Simulation summary

Task: estimate the LAK on r2SCAN geometries result for the 24 Zn atoms in glassy InGaZnO4 (defect-free, quenched sample 6) (remark: such values missed their lab check; a learned potential made the glass).
Answer: absolute zinc-67 quadrupolar coupling C_Q averaged over all zinc atoms 21.7 MHz, average absolute nuclear quadrupole coupling constant (C_Q) of ⁶⁷Zn for the 14 sites with 4-fold oxygen coordination 23.6 MHz and average absolute nuclear quadrupole coupling constant (C_Q) of ⁶⁷Zn for the 10 sites with 5-fold oxygen coordination 19.1 MHz